Simulation summary

| formula | space group | theory | remark | energy relative to the C2/m ordering with 39% unlike pairs [meV/atom] |
|---|---|---|---|---|
| Sn3S4Se2 | Cm, #8 | DFT-LDA | doubtful: it includes the strain energy of another functional's geometry | 0.081 |